DFT results

otherwise H-covered Si(001)-2×1, band of the Ge-Si stretch of SiH3 bonded to Ge (mixed with the motion of the slab's own bonds; one mode per cell) at the reacting site after the step Si2H6(g) → SiH3* + SiH3* (at the two atoms of one dimer (bare Si and bare Ge)), 2.4 nm² cell by rev-vdW-DF2 (remark: the product may have lower forms) => mean length of the stretching bonds 2.387 Å
β-Si3N4(0001) with 6.0 NH2 and 6.0 NH per nm², band of the antisymmetric N-H stretch of NH2 bonded to Si (one mode per cell) at the reacting site before the step N-MoF5* + NH3 → N-MoF4(NH2)* + HF (earlier: MoF6 binds at N-H and loses F as HF; one surface proton had also moved), 1.5 nm² cell by rev-vdW-DF2 => mean length of the stretching bonds 1.021 Å
α-cristobalite SiO2(101) with 4.9 single silanols per nm², band of the Si-O stretch of OH bonded to Si (mixed with the bend of OH bonded to Si; one mode per cell) at the reacting site after the step O-HfCl3* + H2O → O-HfCl2(OH)* + HCl (earlier: HfCl4 binds at O-H and loses Cl as HCl), 1.6 nm² cell by rev-vdW-DF2 (remark: the product may have lower forms) => mean length of the stretching bonds 1.628 Å
Si0.5Ge0.5(100)-(2×1):H (one H bonded to each dimer atom), band of the antisymmetric Mo-O stretch of O bonded to Mo (one mode per cell) at the reacting site after the step Si-H* + MoO2Cl2 → Si-MoO2Cl* + HCl, simulation cell of 1.2 nm² by GGA-PBEsol (remark: one random arrangement of the alloy; the product may have lower forms) => mean length of the stretching bonds 1.691 Å
amorphous Al2O3 with 7.2 OH per nm², band of the O-H stretch of OH bonded to Al (3 modes per cell), 1.1 nm² cell by r²SCAN+rVV10 (remark: one small patch, and a learned potential made the glass) => mean length of the stretching bonds 0.957 Å, Cartesian force constant between the bond's two atoms (along the bond) 51.6 eV/Å²
AlN(0001), with three F for every four top Al atoms, band of the Al-F stretch of F bonded to Al (3 modes per cell), simulation cell of 1.0 nm² by r²SCAN+rVV10 (remark: the slab has an unscreened polarization field) => mean length of the stretching bonds 1.671 Å, Cartesian force constant between the bond's two atoms (along the bond) 23.5 eV/Å²
clean Ru(0001) surface, band of the symmetric N-H stretch of NH2 bonded to N and Ru (one mode per cell) at the reacting site after the step N2H4 → NHNH2* + H* (N2H4 dissociates at a bond to H), simulation cell of 1.0 nm² by r²SCAN+rVV10 (remark: the product may have lower forms) => mean length of the stretching bonds 1.021 Å, Cartesian force constant between the bond's two atoms (along the bond) 38.3 eV/Å²
OH-covered monoclinic HfO2(-111) (2.3 terminal OH nm⁻², 2.3 bridging OH nm⁻²), band of the O-H stretch of hydrogen-bonded OH bonded to two Hf (the 2nd highest in wavenumber of 3 such; one mode per cell) at the reacting site after the step (O)2HfCl2* + H2O → (O)2HfCl(OH)* + HCl (earlier: HfCl4 binds at O-H and loses Cl as HCl, then the grafted group loses Cl as HCl to another O-H), simulation cell of 1.3 nm² by GGA-PBEsol (remark: the product may have lower forms) => mean length of the stretching bonds 1.031 Å
Ge(100)-(2×1), with one OH and one H on each dimer, and every OH on the same side of the row, band of the Ge-O stretch of OH bonded to Ge (one mode per cell) at the reacting site after the step O-H* + Hf(NEtMe)4 → O-Hf(NEtMe)3* + HNEtMe, 1.3 nm² cell by GGA-PBEsol (remark: the product may have lower forms) => mean length of the stretching bonds 1.791 Å